[r2SCAN+rVV10] brannerite-type magnesium metavanadate: rms vibrational amplitude of O in the a direction at 298 K = 0.104 Å, r.m.s. amplitude of vibration of oxygen parallel to the b axis at 298 K = 0.095 Å, rms thermal displacement of O atoms parallel to c at 298 K = 0.110 Å
[DFT (r2SCAN)] beta-sodium hydrogen sulfate: rms vibrational amplitude of Na in the a direction at 298 K = 0.136 Å, r.m.s. amplitude of vibration of sodium parallel to the b axis at 298 K = 0.140 Å, rms thermal displacement of Na atoms parallel to c at 298 K = 0.137 Å, rms vibrational amplitude of H in the a direction at 298 K = 0.183 Å, r.m.s. amplitude of vibration of hydrogen parallel to the b axis at 298 K = 0.148 Å, rms thermal displacement of H atoms parallel to c at 298 K = 0.186 Å
[DFT (r2SCAN)] HfBe5 (P6/mmm): rms thermal displacement of Hf atoms parallel to c at 298 K = 0.062 Å, √⟨u_⊥c²⟩ of Hf at 298 K = 0.058 Å, rms thermal displacement of Be atoms parallel to c at 298 K = 0.069 Å, √⟨u_⊥c²⟩ of Be at 298 K = 0.078 Å
[r2SCAN+rVV10] BaSeS3 (Pnma): rms vibrational amplitude of Ba in the a direction at 298 K = 0.127 Å, r.m.s. amplitude of vibration of barium parallel to the b axis at 298 K = 0.119 Å, rms thermal displacement of Ba atoms parallel to c at 298 K = 0.114 Å, rms vibrational amplitude of Se in the a direction at 298 K = 0.105 Å, r.m.s. amplitude of vibration of selenium parallel to the b axis at 298 K = 0.100 Å, rms thermal displacement of Se atoms parallel to c at 298 K = 0.109 Å